Calculated properties

With r²SCAN, we obtain for a (001)-oriented surface of Sc$_{3}$Ni$_{3}$Al in Cmcm (no spin) a surface energy per unit area of 1.64 J/m2.
Calculations on NaGeSbTe$_{3}$ in P3m1 with G₀W₀@r²SCAN yield a theoretical smallest vertical QP gap minus fundamental QP gap (G₀W₀ without e–h interaction) of 0.16 eV.